{"formula": "Ag_2 on W(110)-(2×1)-O (0.5 ML, threefold hollow sites)", "case": "lowest-lying isomer found, unreacted with the support", "xc": "r²SCAN+rVV10", "remark": "this method missed its lab check", "E_b/n relative to isolated adatoms (positive = attractive) [eV]": 0.11, "ΔE for detaching one adatom to infinite separation on the surface [eV]": 0.23, "formation energy per atom with respect to bulk metal [eV]": 0.55, "binding energy per atom relative to free atoms (positive = bound) [eV]": 2.63}
{"formula": "4-atom Mn cluster on β-Si3N4(10-10) with 4.5 NH2 and 4.5 NH per nm²", "case": "lowest-lying isomer found, unreacted with the support", "xc": "r²SCAN+rVV10", "remark": "this method missed its lab check; may include a change of the surface itself; its magnetic state differs between methods", "E_b/n relative to isolated adatoms (positive = attractive) [eV]": 0.93, "ΔE for detaching one adatom to infinite separation on the surface [eV]": 1.70, "binding energy per atom relative to free atoms (positive = bound) [eV]": 1.59, "fragmentation energy, N → 2 + 2 atoms, both fragments adsorbed [eV]": 2.35}
{"formula": "3 Zn atoms clustered on an α-cristobalite SiO2(101) surface having 4.9 single surface hydroxyls (one OH per Si) per nm²", "case": "lowest-lying isomer found, unreacted with the support", "xc": "PBEsol", "remark": "the same calculation in r2SCAN+rVV10 missed its lab check", "E_b/n relative to isolated adatoms (positive = attractive) [eV]": 0.19, "ΔE for detaching one adatom to infinite separation on the surface [eV]": 0.42, "formation energy per atom with respect to bulk metal [eV]": 1.33, "binding energy per atom relative to free atoms (positive = bound) [eV]": 0.25}
{"formula": "cluster of 3 Ag atoms on Rh(111)", "case": "lowest-lying isomer found, unreacted with the support", "xc": "r²SCAN+rVV10", "remark": "this method missed its lab check; the slab's magnetism may be an artefact", "E_b/n relative to isolated adatoms (positive = attractive) [eV]": 0.18, "ΔE for detaching one adatom to infinite separation on the surface [eV]": 0.36, "formation energy per atom with respect to bulk metal [eV]": 0.13, "binding energy per atom relative to free atoms (positive = bound) [eV]": 3.04}